DFT results

compound  method  d_min(adatom–Ru) at the lowest-energy adsorption site [Å]  adatom z coordinate at its ground-state site, with the clean surface's topmost atom at z = 0 [Å]  net Bader charge at the lowest-energy adsorption site [e]  adatom local spin magnetic moment, magnitude, by Hirshfeld analysis at the energetically most favorable site [μB]
single Ni atom adsorbed on the Ru(0001) surface at a biaxial tensile strain of 3%  r2SCAN+rVV10  2.35  1.58  -0.01  0.49